With r2SCAN+rVV10, we obtain for SrCaPb2Br8 (P2/m) a mean Bader charge on strontium atoms of 1.60 e, a mean Bader charge on calcium atoms of 1.57 e, a mean Bader charge on lead atoms of 1.24 e and a mean Bader charge on bromine atoms of -0.71 e.
With r2SCAN, we obtain for La2Rh5C3 (P4/mbm) an optical absorption per unit volume of a small spherical particle in water between 400 and 700 nm of 16 μm²/μm³ and an optical absorption per unit volume of a small spherical particle in water between 700 and 1350 nm of 5.4 μm²/μm³.
With r2SCAN+rVV10, we obtain for potassium cerium scandium sulfide (K3Ce2ScS6) (C2/m, No. 12) a local magnetic moment on Ce of 0.99 μB.
With r2SCAN, we obtain for SrLa2Ir intermetallic (R3m, No. 160) an intraband plasma frequency of 2.64 eV, a r.m.s. Fermi speed of 3.73 ×10⁵ m/s, a figure of merit ρ0λ of 27.7 ×10⁻¹⁶ Ω m², a lowest plasma frequency ωp of 2.61 eV, a maximum plasma frequency of 2.70 eV and a product of resistivity and electron mean free path along the most favourable axis of 26.0 ×10⁻¹⁶ Ω m².